Na3Eu3AlP4 (P63mc); r2SCAN; E_f: -1.01 eV atom⁻¹